Task: estimate the PBEsol result for Nb4B2SnTe (P-6m2, hexagonal).
Answer: DOS near EF (about ±0.2 eV) 0.420 states/eV per atom

Task: estimate the LDA result for Ba2In3Ge (R-3m).
Answer: DOS near EF (about ±0.2 eV) 0.418 states/eV per atom, polycrystalline shear modulus in the Voigt-Reuss-Hill approximation 29.17 GPa, isotropic Young's modulus in the Voigt–Reuss–Hill (VRH) scheme 71.82 GPa, C11 88.53 GPa, C12 27.08 GPa and C13 24.78 GPa

Q: What does r2SCAN+SOC give for AgSc2Au (Fm-3m, cubic) (keeping the MgSc2Au lattice)?
A: The DOS near EF (about ±0.2 eV) is 0.695 states/eV per atom and the avg. Fermi velocity vF is 4.153 10⁵ m/s.

Q: What does BEEF-vdW give for NiS (R-3m, rhombohedral)?
A: The DOS near EF (about ±0.2 eV) is 0.914 states/eV per atom and the avg. Fermi velocity vF is 3.255 10⁵ m/s.